Calculated properties

At the optB88-vdW level, CaGeTe2 [P4/mmm] shows a hole effective mass (harmonic mean over directions) of 0.133 m_0.